Simulation summary

According to PBEsol on HSE06 geometries, the B-O pair (BGa–OAs) in cubic GaAs (charge 0, spin 1/2, about C3v symmetry, nucleus: As with 1 B at 2.06 Å and 3 Ga at 2.47 to 2.49 Å, 2.06 Å from the atom with the most spin, mean of 3 alike) (remark: this charge is never the stable one) has a C_Q(⁷⁵As) of 8.24 MHz and a spin-up minus spin-down electron count in the atom's Voronoi cell of 0.009 electrons.